DFT results

## PbLa2SnO6 (space group R3)
LDA results
electron effective mass m*: 1.68 m_e